Simulation summary

When CsAgAsCl6 (C2) (+0.5% uniaxial strain along [001]) is calculated with PET-OMAD-S (machine-learned potential), the lowest zone-centre optic mode frequency (negative when imaginary) is 29.04 cm^-1.

When cubic BaSi2 (biaxial ε∥ = -2%, (111) plane) is calculated with SG4, the lowest zone-centre optic mode frequency (negative when imaginary) is 56.98 cm^-1.

When In2Al2PAs3 (R3m) (+3.38% shear strain between [1-100] and [11-20]) is calculated with r²SCAN, the lowest zone-centre optic mode frequency (negative when imaginary) is 44.37 cm^-1.

When Ti2Pd2GeSi (R3m, #160) is calculated with SevenNet-l3i5 (machine-learned potential), the lowest zone-centre optic mode frequency (negative when imaginary) is 49.53 cm^-1.

When Sc3As2S (P-3m1) is calculated with HSE, the lowest zone-centre optic mode frequency (negative when imaginary) is 119.8 cm^-1.

We ran GGA-PBEsol on MoAu3 (P63/mmc, #194) and found that its lowest zone-centre optic mode frequency (negative when imaginary) is -25.54 cm^-1.

When NaCaLuH6 (P-6) (at 10 GPa) is calculated with r²SCAN, the lowest zone-centre optic mode frequency (negative when imaginary) is 90.64 cm^-1.

When SrMg2H6 (P-31m, #162) (-2.25% biaxial strain parallel to (11-20), zero out-of-plane strain) is calculated with PET-MAD-S 1.6 (machine-learned potential), the lowest zone-centre optic mode frequency (negative when imaginary) is -38.91 cm^-1.

When MgIr3 (Imm2, #44) (at 12 gigapascals) is calculated with r²SCAN, the lowest zone-centre optic mode frequency (negative when imaginary) is 125.1 cm^-1.

We ran SevenNet-l3i5 (machine-learned potential) on Mg3ZnSi2O8 (R-3m) and found that its lowest zone-centre optic mode frequency (negative when imaginary) is 126.8 cm^-1.

We ran GGA-PBEsol on RhSb (P63/mmc) and found that its lowest zone-centre optic mode frequency (negative when imaginary) is 102.0 cm^-1.

We ran SevenNet-0 (machine-learned potential) on Cu5Ge (R32, #155) (biaxial ε∥ = +2.4%, (0001) plane) and found that its lowest zone-centre optic mode frequency (negative when imaginary) is 78.30 cm^-1.